Calculated properties

Within HSE06, the (11-20) β-niobium subcarbide surface (P-31m) (slab thickness = 5.4 Å) is found to have a computed band gap of 0.00 eV. When bulk NbC0.5 (alloy, orthorhombic) is measured, the band gap is 0 eV (a metal, no gap).

Hf2VSnS8 (P2/m) was studied in rVV10, where its computed band gap equals 0.00 eV.

Within HSE06, the (100) AuSrP surface (I41md) (slab thickness = 6.4 Å) is found to have a computed band gap of 0.00 eV.

Within HSE06, the (101) AuNb8 surface (I4/mmm) (slab thickness = 6.4 Å) is found to have a computed band gap of 0.00 eV.